Computed values

Within r²SCAN, CsNa2As [R-3m] is found to have a directionally averaged hole effective mass (harmonic mean) of 0.342 m0 and a structural energy difference relative to the Pmmn form of 21.54 meV atom⁻¹.